First-principles data

| Compound | Symmetry | Theory | Result | experiment |
|---|---|---|---|---|
| Mn$_2$O$_3$ | No. 148 | r2SCAN+U shifted to the HSE06 gap | ordinary refractive index at 589 nm 3.67; refractive index n$_c$ at 589 nm 3.11 | Mn2O3 (phase not stated): refractive index = 2.35 |
| L21 Rh$_2$CuSn | - | DFT (r2SCAN) | density of states at the Fermi energy 0.39 per eV per atom | - |
| C$_8$H$_2$Cu$_2$N$_{12}$O | No. 15 | r2SCAN+rVV10 | absolute value of the nuclear quadrupole coupling constant of hydrogen 0.265 MHz; highest zero-field quadrupole resonance frequency of the H nuclei 0.205 MHz | - |
| LaAl$_{11}$ | No. 141 | DFT (r2SCAN) | smallest aluminum–aluminum separation d$_{min}$ 2.69 Å; first-neighbor distance r(La–Al) 3.44 Å | - |
| NiGaS$_2$ | No. 24 | DFT (r2SCAN) | E$_f$ -0.62 eV per atom | - |
| Bi$_9$Sb | No. 8 | r2SCAN+rVV10 | volume 35.1 Å^3/atom | - |
| C$_{11}$H$_{15}$NO$_4$ | No. 4 | r2SCAN+rVV10 | effective mass of holes in the b direction 9.6 m_e; valence-band hole effective mass at an angle of 3° to a 12 m_e | - |
| BaPd$_3$AsP | No. 63 | DFT (r2SCAN) | first-neighbor distance r(Pd–P) 2.24 Å; first-neighbor distance r(Pd–As) 2.38 Å; first-neighbor distance r(Ba–Pd) 3.17 Å | - |
| Ba$_2$PtAu$_3$Sn$_4$ | No. 115 | DFT (r2SCAN) | plasma energy 4.65 eV; rms band velocity at the Fermi level 6.73 ×10⁵ m/s; product of electrical resistivity ρ and carrier mean free path λ 16.2 ×10⁻¹⁶ Ω m²; lowest free-carrier plasma energy 3.08 eV; ω$_p$,max 5.26 eV; ρλ along the most favorable axis 12.6 ×10⁻¹⁶ Ω m² | - |
| CsKReS$_4$ | No. 11 | r2SCAN+rVV10 | net magnetization 0.14 μ_B/atom | - |
| Ti$_3$PtN | No. 63 | DFT (r2SCAN) | E$_f$ -1.32 eV per atom | - |
| Sr2Mg5In5 | Pmmm | DFT (r2SCAN) | plasma energy 4.70 eV; rms band velocity at the Fermi level 7.82 ×10⁵ m/s; product of electrical resistivity ρ and carrier mean free path λ 18.4 ×10⁻¹⁶ Ω m²; lowest free-carrier plasma energy 4.44 eV; ω$_p$,max 5.16 eV; ρλ along the most favorable axis 16.0 ×10⁻¹⁶ Ω m² | - |
| Ba$_2$AlGe$_2$ | No. 12 | DFT (r2SCAN) | bulk modulus K 39 GPa | - |
| Y4IrInGe4 | C2/m | DFT (r2SCAN) | Y 4d PDOS per atom integrated over occupied states 2.1; barycentre of the filled part of the Y 4d band referenced to the Fermi energy -2.53 eV; Ir 5d PDOS per atom integrated over occupied states 8.1; barycentre of the filled part of the Ir 5d band referenced to the Fermi energy -3.13 eV; In 5s PDOS per atom integrated over occupied states 1.1; barycentre of the filled part of the In 5s band referenced to the Fermi energy -6.17 eV | - |
| HfV$_4$Mn$_5$ | No. 123 | DFT (r2SCAN) | R at λ = 450 nm 47 %; R at λ = 550 nm 47 %; R at λ = 633 nm 48 %; R at λ = 650 nm 49 % | - |
| GaSiS$_3$ | No. 162 | r2SCAN+rVV10 | energy separation ΔE to the next valence band 0.37 eV | - |